WMoCo2B2 (Pmn21), (120) surface by r2SCAN meta-GGA (remark: on (120), next to Co, Mo and W, at a higher saddle than the lowest, with the bond at 1.21 Å) => transition-state energy for splitting N2 in r2SCAN 0.24 eV
CrMn7Si2B3 (Pmmn), (102) surface by r2SCAN meta-GGA (remark: on (102), next to Mn, at a higher saddle than the lowest, with the bond at 1.20 Å) => transition-state energy for splitting N2 in r2SCAN 0.31 eV
orthorhombic La2PbBi (Cmcm, orthorhombic), (010) facet by r2SCAN meta-GGA (remark: on the La side of (010), next to La and Pb, at a higher saddle than the lowest, with the bond at 2.11 Å) => transition-state energy for splitting N2 in r2SCAN 0.76 eV
rhombohedral Nd2Ni2S (R-3m, rhombohedral), (01-15) facet by r2SCAN meta-GGA (remark: on (01−15), next to Nd and Ni, at a higher saddle than the lowest, with the bond at 1.78 Å) => transition-state energy for splitting N2 in r2SCAN 0.11 eV